{"compound": "Gd4BiSbO4", "space_group": "P4/mmm", "method": "HISS", "density of states within about 0.2 eV of the Fermi level [states/eV per atom]": 0.115, "spin polarisation near the Fermi level [%]": -0.99, "largest spin moment on one atom [μB]": 6.931}